DFT-PBEsol gives a neutral vacant Hf site (Vac_Hf) in CaHfCd6 (P4/mmm) (32-atom cell) a DOS within ~0.4 eV of EF of 0.607 states/eV per atom.
r2SCAN+rVV10 gives the (11-20) surface of ZnHgTe2 (R3m) (9.0 Å film) a specific surface energy of 0.30 J/m2.
WC gives the (11-20) surface of Al3NPAs (P3m1) (5.5 Å film) (remark: doubtful: it includes the strain energy of another functional's geometry) a specific surface energy of 0.73 J/m2.
DFT-PBEsol gives a neutral vacant O site (Vac_O) (next to 4 Mg) in MgZnO2 (P3m1) (32-atom cell, from the pure elements) an E_form of 6.15 eV.
DFT-PBE predicts that a thin (11-20)-oriented layer of Na2HCl (about 7 Å thick ({110} on the underlying cubic axes)) has a conduction band minimum below the vacuum level of 1.50 eV.
rev-vdW-DF2 gives MgHfRe2Fe2 (Pm) a net magnetization of 0.22 μB/atom.
DFT-PBEsol gives the (0 1 0) surface of Bi2Sb2STe5 (Cm) (6.4 Å film) an avg. NN distance rNN of 2.796 angstrom, a slab thickness between the outermost nuclei of 5.972 angstrom and a min. internuclear distance of 2.483 angstrom.
PBE+D3(BJ) predicts that Ge substituting for B in BAlSb2 (R3m) (1 in 7) has a DOS within ~0.4 eV of EF of 0.132 states/eV per atom.
DFT-PBE gives a N-for-O substitution (N_O) (site 3 of 8) in LaScTa2O8 (P1) (1 in 16) (remark: doubtful: it includes the strain energy of another functional's geometry) a substitutional energy of 5.06 eV.
HSE06@PBE gives the (001) surface of GeSiO4 (C2) (12.7 Å film) a calculated minimum direct energy gap of 4.778 eV.
DFT-PBE gives the (11-20) surface of InGa2Al2As5 (R3m) (8.2 Å film) a conduction band minimum below the vacuum level of 3.97 eV.
r2SCAN+D3(BJ) predicts that InGaSe2 (P3m1) has a lattice parameter a of 3.880 angstrom and a unit-cell edge length c of 16.50 angstrom.
PW91 gives Cd2HfSnO6 (Cm) (remark: doubtful: it includes the strain energy of another functional's geometry) a formation energy referenced to the C2/m phases of CdSnO3 and CdHfO3 of 6.102 meV/atom.
MACE-MPA-0 (machine-learned potential) gives Zn2SeTe (Pmn2_1) a bulk elastic modulus of 49 GPa.
MACE-MPA-0 (machine-learned potential) gives PdNi3Si4 (Pm) a formation energy per atom of -0.50 eV per atom.
DFT-PBE gives the (1 0 0) surface of Al5P3As2 (Imm2) (5.9 Å film) a conduction band minimum below the vacuum level of 5.10 eV.
PBE+D3(BJ) predicts that lithium bismuthate (R-3) has a hole effective mass mh* harmonically averaged over directions of 3.419 m₀.
DFT-PBEsol gives TiNbC2 (P4/mmm) a lattice parameter a of 3.102 angstrom and a unit-cell edge length c of 4.364 angstrom.
PBEsol+D3(BJ) predicts that a Ge-for-Ga substitution (Ge_Ga) (site 2 of 3) in InGaN2 (Cm) (1 in 9) (remark: doubtful: it includes the strain energy of another functional's geometry) has a substitutional energy of 1.31 eV.
DFT-PBEsol predicts that La3SiI5 (P-1) has a volume per atom of 39.6 Å3/atom.
r2SCAN+SOC predicts that Cu2WP2Cl2 (Fmm2) has a conduction-band effective mass of 1.23 m₀.
DFT-PBE predicts that the (1 0 0) surface of GeSi5 (Imm2) (7.8 Å film, hydrogen-capped) (remark: doubtful: it includes the strain energy of another functional's geometry) has a surface formation energy with respect to the bulk and H2 molecules of 0.133 J/m2.
DFT-PBEsol gives TaNbN2 (P-6m2) a lattice parameter a of 2.928 angstrom and a unit-cell edge length c of 5.729 angstrom.
DFT-PBE gives the (0 0 1) surface of indium niobate (P2/c) (10.4 Å film) an ionisation energy of 6.73 eV.